Calculated properties

We ran HSE06 ΔSCF on r2SCAN+rVV10 geometries on a Sn atom (in C8H21N2Sn; bonded to 2 N and C, and to 2 O of the surface) of the adsorbed product of the step O-H* + Sn(tBu)(NMe2)3 → O-Sn(tBu)(NMe2)2* + HNMe2 on hydroxylated (0001) surface of wurtzite ZnO with 5.6 bridging OH groups per nm² (adsorption density 0.92 nm⁻²) (remark: its lab check passed, but had no case like this; the slab has an unscreened polarization field; the slab's own field lowers the top's lines by roughly 0.2 eV against the substrate's; its calibration, in a metal, may not carry over; the product may have lower forms) and found that its Sn 3d5/2 binding energy (referenced to the vacuum level of the adsorbate-free surface, calibrated to one measured line) is 489.27 eV. We ran PBEsol ΔSCF on r2SCAN+rVV10 geometries on a Sn atom (in C6H18N3Sn; bonded to 3 N, and to 2 N of the surface) of the adsorbed product of the step N-H* + Sn(NMe2)4 → N-Sn(NMe2)3* + HNMe2 on (10-10)-oriented AlN whose outermost Al atoms each carry one NH<sub>2</sub> and whose outermost N atoms each carry one H (adsorption density 1.08 nm⁻²) (remark: its lab check passed, but had no case like this; its calibration, in a metal, may not carry over; the product may have lower forms) and found that its Sn 3d5/2 binding energy (referenced to the vacuum level of the adsorbate-free surface, calibrated to one measured line) is 489.58 eV. We ran HSE06 ΔSCF on r2SCAN+rVV10 geometries on a Sn atom (bonded to 4 Cl, and to O of the surface) of intact adsorbed SnCl4 on Si(100)(2×1) with 0.5 ML OH and 0.5 ML H paired on each dimer, with OH confined to one side of the row (adsorption density 0.85 nm⁻²) (remark: its lab check passed, but had no case like this; the surface is metastable, as it has a lower form; its calibration, in a metal, may not carry over; at best metastable, as a reacted form is lower; less sure, as electrons probably drifted into a level that the hole pulls down) and found that its Sn 3d5/2 binding energy (referenced to the vacuum level of the adsorbate-free surface, calibrated to one measured line) is 492.28 eV. We ran HSE06 ΔSCF on an added Sn atom (bonded to 5 O at 1.98 to 2.28 Å and 1 F at 2.10 Å; 4.1 Å into the amorphous InGaZnO4 from the interface) at Sn on Ga's site with added F (charge 0; 5.0 Å into the amorphous InGaZnO4 from the interface) in a stack of amorphous SiO2 on amorphous InGaZnO4 (model 2) (remark: atoms' shifts narrowly missed their lab check; one small model of the interface) and found that its Sn 3d5/2 core level to amorphous InGaZnO<sub>4</sub> VBM energy separation (calibrated to one measured peak) is 484.67 eV.